Calculated properties

| compound | space group | system | theory | remark | surface energy σ [J/m2] | measured |
|---|---|---|---|---|---|---|
| L12 PtNi3 | Pm-3m | (111) slab, 4.2 Å thick film | PET-OMat-S (machine-learned potential) | - | 1.81 | - |
| MnP-type PdSi | Pnma | (100) surface, 11.1 Å film | MACE-MPA-0 (machine-learned potential) | - | 1.49 | - |
| ordered Hg0.5Zn0.5Se0.5Te0.5 | P3m1 | (11-20) slab, 8.6 Å thick film | PET-OMAD-S (machine-learned potential) | - | 0.21 | - |
| TaP4 | P4/mmm | (101) slab, 8.1 Å thick film | r2SCAN | doubtful: it includes the strain energy of another functional's geometry | 0.81 | - |
| cubic SrSi2 | - | (001) slab, 6.5 Å thick film | PBEsol | - | 0.95 | - |
| wurtzite GaAs | P6_3mc | (10-10) slab, 13.7 Å thick film | r2SCAN | - | 0.62 | GaAs (F-43m): surface energy 0.73 J/m² (single crystal, (110) face, indentation bend fracture) |
| InGaAl2P4 | P3m1 | (11-20) surface, 9.8 Å film | PBEsol | - | 0.74 | - |
| HfZrTiN3 | Imm2 | (010) surface, 6.7 Å film | r2SCAN | doubtful: it includes the strain energy of another functional's geometry | 1.55 | - |
| fluorite-type NiSi2 | - | (110) slab, 9.6 Å thick film | LDA | doubtful: it includes the strain energy of another functional's geometry | 1.58 | - |
| VTiN2 | P4/mmm | (110) slab, 6.2 Å thick film | PET-OMat-S (machine-learned potential) | - | 0.89 | - |
| ScYO3 | P2_1/m | (010) slab, 3.7 Å thick film | r2SCAN | - | 1.13 | - |
| ScLuO3 | P3m1 | (11-20) slab, 6.9 Å thick film | LDA | - | 1.79 | - |